Computed values

Formula  Symmetry  System  Method  Remark  Result
2H-tungsten(IV) sulfide  -  C–C defect pair (C_S–C_S), D3h-symmetric center with q = -2, 2H host with measured lattice constants  HSE06 hybrid DFT  -  length of the defect's C-C bond 1.687 Å
3C-carborundum  F4̄3m  C–B defect pair (C_Si–B_Si), polytype 3C, total charge Q = +1, local symmetry Cs  r2SCAN meta-GGA  the structure may be metastable in r2SCAN  length of the defect's shortest C-C bond 1.500 Å; mean B–C distance (defect B to 3 C neighbours) 1.637 Å; total spin magnetic moment 0 μB